First-principles data

| Formula | Space group | System | Theory | Remark | Formation energy E<sub>f</sub> [eV] |
|---|---|---|---|---|---|
| Ti2SnPtS8 | P3m1 | neutral Ti vacancy (site 2 of 2), 36-atom cell, from the pure elements | r²SCAN | doubtful: it includes the strain energy of another functional's geometry | 5.95 |
| Sc4IrNi2Zn | R-3m | neutral Zn-on-Ir antisite, 32-atom cell, from the pure elements | r²SCAN | - | 1.85 |